Formula, System, Method, Remark, "C 1s core-level binding energy (CLBE, from the surface's pre-adsorption vacuum level, aligned to one measured peak) [eV]"
α-cristobalite SiO2(101) with 4.9 single silanols per nm², "C atom (in C12H21O5Ti; bonded to 3 C and Ti; C-C 1.38 to 1.52 Å, C-Ti 2.65 Å; one of 2 alike) of the adsorbed product of the step O-Ti(C5Me5)(OMe)2* + O3 → O-Ti(OMe)2(C5Me5O3)* (earlier: Ti(C5Me5)(OMe)3 binds at O-H and loses OMe as MeOH), coverage 0.61 per nm²", HSE06 ΔSCF on r2SCAN+rVV10 geometries, "its lab check passed, but had no case like this; the product may have lower forms", 290.12